First-principles data

DFT-HSE06 predicts that Ir_i in quartz (SiO2) in #154 (q = 0, S = 1/2, approximately C1 symmetry) has a total spin-up minus spin-down population of the Ir atoms of 0.89 electrons, a total spin-up minus spin-down population of the O atoms of 0.13 electrons and a total spin-up minus spin-down population of the Si atoms of -0.01 electrons.
HSE06 ΔSCF on r2SCAN+rVV10 geometries gives a C atom (in C16H41HfN4; bonded to 2 H, N and C; C-N 1.48 Å, C-C 1.52 Å; one of 3 alike) of reacted Hf(NEt2)4 (turned into C16H41HfN4 (with H from the slab, on O)) on (-111)-oriented monoclinic HfO2 after surface hydroxylation (2.3 × 10¹⁴ terminal and 2.3 × 10¹⁴ bridging OH groups/cm²) (coverage = 0.57/nm2) (remark: not checked against measurements; other products may be lower) a core-level C 1s binding-energy shift (relative to C bonded to 2 H, N and C in gaseous Hf(NEt2)4, a mean over 8 such atoms) of -0.06 eV.